{"compound": "PdScY", "space_group": "P31m, #157", "method": "r2SCAN", "density of states N(E) averaged over approximately EF ± 0.4 eV [states/eV per atom]": 1.008}
{"compound": "Ag7Al5Y", "space_group": "C2, #5", "system": "neutral point defect V_Ag (next to 5 Ag, 5 Al and 2 Y), 26 atoms per supercell", "method": "LDA", "density of states N(E) averaged over approximately EF ± 0.4 eV [states/eV per atom]": 0.330}
{"compound": "AgRh5Se8", "space_group": "I-4m2, #119", "method": "HSE06", "density of states N(E) averaged over approximately EF ± 0.4 eV [states/eV per atom]": 0.423}
{"compound": "Au7GaSn2Sb2", "space_group": "I4/mmm", "system": "neutral Ga-on-Sb antisite, 24-atom cell", "method": "BEEF-vdW", "density of states N(E) averaged over approximately EF ± 0.4 eV [states/eV per atom]": 0.425}